Within r2SCAN+rVV10, TiSnPtSe6 in Cm (remark: doubtful) is found to have a mean electron effective mass of 1.36 electron masses.
Within r2SCAN+D3(BJ), dimorphite (tetraarsenic trisulfide) (under biaxial strain of +1% in the (001) plane, other dimensions fixed) is found to have a mean electron effective mass of 1.02 electron masses.
Within rVV10, AsSeF in P2$_{1}$, No. 4 is found to have a mean electron effective mass of 0.55 electron masses.
Within rev-vdW-DF2, Lu$_{2}$Ge$_{2}$O$_{5}$ in P$\bar{3}$m1, No. 164 is found to have a mean electron effective mass of 0.37 electron masses.